Calculated properties

ordered RuGe0.5Si0.5 (P21, No. 4) / PBE / avg. distance from Ru to its 13 NNs: 2.756 Å